Computed values

- gas-phase reaction Cu(Me-amd) → Cu + Me-amd, Me-amd: N,N'-dimethylacetamidinate: rev-vdW-DF2//PBE0-D3(BJ) (remark: not checked against measurements) reaction enthalpy at 298 K 243.7 kJ/mol
- alpha-quartz germanium dioxide, iron replacing germanium: r²SCAN unpaired electron number in the q = +2 state 2, unpaired electron number in the q = +1 state 3, unpaired electron number in the q = 0 state 4, unpaired electron number in the q = -1 state 5, local magnetic moment on the Fe atom in charge state +2, within its PAW sphere 1.41 μB, local magnetic moment on the Fe atom in charge state +1, within its PAW sphere 2.37 μB
- ion-pair dissociation of gaseous OsS into Os⁺ and S⁻ by electron impact: B2GP-PLYP-D3(BJ)//ωB97X-D3(BJ) (remark: not checked against measurements; includes a large, rough spin-orbit shift) minimum energy thermochemically required for the reaction at 0 K 10.51 eV
- beta-gallium oxide (space group #12), complex of tin replacing gallium and carbon replacing oxygen, charge -1, at a 4-fold site of O and a 6-fold site of Ga, C1 symmetry, local vibrational mode: the only one, mainly a stretch of Ga-C: PBEsol at r2SCAN's lattice (remark: its lab check passed, but had no case like this) mode frequency (harmonic) 892 cm⁻¹
- stacking fault on (0 0 1) with displacement vector 1/4[1 1 0] in C54 TiSi2, with a the shortest axis and c the longest: r²SCAN largest void radius, taken to atomic centers with no atomic radius subtracted 1.76 Å
- a 4-atom Cu cluster on bare wurtzite ZnO(10-10), unreacted with the surface: HSE06+D3(BJ)//r2SCAN+rVV10 (remark: the same calculation in r2SCAN+rVV10 missed its lab check; the flat form isn't level) energy of the heaped or upright form less the flat-lying form 0.46 eV
- the reaction MoF5* + Zn* → MoF4* + ZnF* on Mo(110): r2SCAN+rVV10//rev-vdW-DF2 (remark: the same calculation in rev-vdW-DF2 missed its lab check; only an estimate, as no saddle converged) activation energy E<sub>a</sub> (reference: reactants adsorbed separately) 0.47 eV
- a-InGaZnO (In:Ga:Zn = 2:2:1), O atom (bonded to 2 In and 1 Zn at 1.89 to 2.07 Å), defect-free, quenched sample 2: LAK on r2SCAN geometries (remark: such values missed their lab check; a learned potential made the glass) C_Q(¹⁷O) 5.49 MHz